Within AM05, the Te_Cl defect in Cl6 Cs2 Mg1 Mn1 [I4/mmm, No. 139] (sublattice concentration 1/18) (remark: doubtful: the moment doesn't fit the electron count, so bands are partly filled on this k-mesh) is found to have a net spin magnetic moment per cell of 15.33 μ_B and a highest spin moment of any atom of 4.601 μ_B.